Computed values

An O atom (bonded to 1 In, 1 Ga and 2 Zn; 3.77 Å from the defect) at an O vacancy (charge 0; the missing O was bonded to 3 In and 1 Zn; nearest metals In at 1.7 Å, Zn at 2.0 Å, In at 2.5 Å, In at 2.9 Å and In at 2.9 Å) in low-density amorphous InGaZnO₄ (5.53 g/cm³) was studied in DFT-r2SCAN (remark: not checked against measurements; a learned potential made the glass; with the core hole its sign may differ), where its initial-state ΔBE(O 1s) vs. the O mean in the defect-free film equals 0.29 eV and its ΔEB(O 1s, initial state) with respect to the same site in the defect-free cell equals -0.28 eV.
The point defect Niᵢ in ZrO₂ (zirconium(IV) oxide) (Pca2₁) (using elemental reference phases for the atomic chemical potentials) was studied in DFT-HSE06 (remark: a lower state may be missing; a hybrid suits this metal reservoir poorly; not checked against measurements), where its formation energy at the VBM for charge state 0 equals 3.56 eV and its formation energy at the VBM for charge state -2 equals 13.01 eV.
Within transition-state theory on PBEsol with r²SCAN+rVV10's prefactor, a single Mo adatom on the W_0.75Ta_0.25 top layer of W(110) (remark: not checked against measurements; the added element's arrangement is assumed) is found to have a rate constant k_hop(25 °C) per path, easiest direction of 1.6e-11 s⁻¹, a rate constant k_hop(100 °C) per path, easiest direction of 7.5e-07 s⁻¹, a rate constant k_hop(250 °C) per path, easiest direction of 0.16 s⁻¹ and a rate constant k_hop(400 °C) per path, easiest direction of 140 s⁻¹.
[GeF₄]2− in water (singlet seesaw complex) was studied in ωB97M-V/SMD//B3LYP-D4 with no outer waters, where its E_HOMO equals -7.994 eV, its LUMO level (possibly a diffuse orbital) equals 1.519 eV, its Gibbs energy of solvation in a continuum solvent equals -893.0 kJ/mol and its magnitude of the dipole moment with the center of mass as origin equals 2.84 D.
the reaction CH3C(CH)NC(CH3)(O)O* → CH3C(CH)N* + CH3C(O)O* on Cu(111) was studied in r²SCAN+rVV10//rev-vdW-DF2 (remark: the same calculation in rev-vdW-DF2 missed its lab check), where its Ea from the adsorbed reactant equals 0.32 eV.
Within r²SCAN+rVV10, cation-codoped polar orthorhombic HfO₂ containing Al (6.25% of cation sites) and Nb (6.25% of cation sites) ((001) thin film under 0% biaxial strain, one quasirandom Hf₂₈Al₂Nb₂O₆₄ supercell) (remark: not checked against measurements) is found to have a ⟨ε^S⟩, static relative permittivity of 22.2, a static dielectric constant perpendicular to the film plane at constant strain of 23.5, an average ion-clamped dielectric constant ε∞ of 4.77, a low-frequency dielectric constant along [100], the long axis, at constant strain of 18.9, a low-frequency dielectric constant along [010], clamped cell of 24.1 and a clamped static relative permittivity along the polar axis c of 23.5.
SiMe3Cl adsorbed on β-Si3N4(0001) with 6.0 F and 6.0 NH per nm² (0.67 intact molecules per nm²) was studied in r²SCAN+rVV10, where its d_min(Cl_ads···H_surf), nonbonded equals 2.66 Å and its maximum change in Si–Cl bond length upon adsorption equals 0.019 Å.
Within RPBE on rescaled rev-vdW-DF2 geometries, subsurface P interstitial in Rh(110) (P coverage of 1.6 atoms/nm², most favorable site 2.15 to 4.3 Å beneath the surface) (remark: the same calculation in rev-vdW-DF2 missed its lab check on pure metals; metastable, as a structure with a displaced host atom lies lower) is found to have an E_abs = E(host + P) − E(host) − [E(PH₃, gas) − 3/2 E(H₂, gas)] of 0.91 eV and an energy relative to the adsorbed state P* of 3.09 eV.
Within PBEsol ΔSCF on r²SCAN+rVV10 geometries, a surface O atom (bonded to 2 H and Al; donating an H bond to O; 0.7 Å below the adsorbate-free surface's top heavy atom) beside reacted HF (split into F (on Al) and H (on O)) on amorphous Al2O3 with 7.2 OH per nm² (coverage 0.90 per nm²) (remark: its lab check passed, but had no case like this; one small patch, and a learned potential made the glass; the surface is metastable, as it has a lower form; other products may be lower) is found to have an O 1s core ionization energy (relative to the vacuum level of the surface with no adsorbate, calibrated using one experimental peak) of 539.17 eV and a ΔEB(O 1s) relative to the substrate line of 3.13 eV.
Within ωB97M-V//ωB97X-D3(BJ), the gas-phase dissociation HiPr-amd → CH3CHNC(CH3)NHCH(CH3)2 + CH3 (parent molecule: N,N'-diisopropylacetamidine) (remark: not checked against measurements) is found to have a bond dissociation energy (BDE) at 0 K of 3.18 eV.
Within DFT-r2SCAN, Hᵢ diffusion in VSi₂ (vanadium disilicide) (P6₂22) (highest-lying saddle-point configuration for hydrogen migration in the [001] direction, with 1 V and 3 Si beside the migrating atom) is found to have a minimum H-V distance of 1.65 Å, a minimum H-Si distance of 1.71 Å, a distance between the H atom and the closest Si site of the perfect lattice of 1.55 Å and a H jump distance of 1.04 Å.
Within r²SCAN+rVV10, the reaction Si-O + HF → Si-F + H-O of one molecule with one Si-O bond in a-Si₂N₂O (at one 1.61 Å bond picked as typical, with the attacked Si bonded to 3 O and 1 N, and the leaving O to 2 Si at an angle of 122° to the bond, before the molecule comes) (remark: a learned potential made the glass) is found to have a Bader charge on Si at the site of attack of 3.23 e and a Bader effective charge of the departing O atom of -1.64 e.
F adsorbed on free-standing single-layer SnO was studied in dielectric-dependent range-separated hybrid r²SCAN (remark: the defect holds the carrier little better than the perfect sheet does; such values missed their lab check), where its (1−/2−) charge transition level above the VBM equals 5.15 eV, its (1−/2−) charge transition level below the CBM equals 0.47 eV and its defect level ε(-1/-2) with respect to the vacuum level equals -1.90 eV.
an O vacancy near the interface of monoclinic HfO₂(001) on amorphous SiO₂ (2.2 Å into the amorphous SiO2 from interface 1, total charge 0, reaction: among the atoms of Si-Si + HF, a step that breaks Hf-F, O-Si, Si-F, Si-O and Si-H and forms Si-H and Si-F) was studied in DFT-r2SCAN (remark: one path at one site in one model; a more direct path may be much lower; only H's modes are counted, with one too many at the saddle; not checked against measurements), where its ZPE correction to the forward barrier (H) equals -0.003 eV, its ZPE correction to the forward barrier (D) equals -0.002 eV, its ZPVE correction to the reverse reaction barrier with H equals -0.014 eV, its zero-point vibrational energy correction to the reverse activation barrier, deuterium isotope equals -0.010 eV, its reaction-energy shift from zero-point motion for ¹H equals 0.011 eV and its ΔE_ZPE (reaction, D) equals 0.008 eV.
Pca2_1 HfO₂:Mo with 12.5% Mo and 6.25% charge-compensating vacancies, both on the cation sublattice (zero external stress, single Hf₂₆Mo₄O₆₄ SQS cell, concerted ferroelectric switching via tetragonal geometry) was studied in HSE06 on r²SCAN+rVV10 geometries (remark: not checked against measurements; the tetragonal structure is distorted), where its polarization switching barrier equals 82.9 meV per formula unit.
Within HISS + one-dimensional multiphonon theory with HSE06 coupling, the point defect Rhᵢ in diamond cubic elemental silicon (total spin moment of 2 μB in the +1 charge state and 1 μB in the 0 charge state) (remark: from an extrapolated curve; such values missed their lab check badly, and real capture can be far faster) is found to have a hole capture cross section by direct multiphonon emission at 300 K for the defect in charge state 0 of 2e-16 cm².